PBEsol predicts that the trigonal Ga₃PSb₂(11-20) surface [P3m1, trigonal] (t_film = 8.3 Å) has a theoretical band-gap energy of 0.70 eV.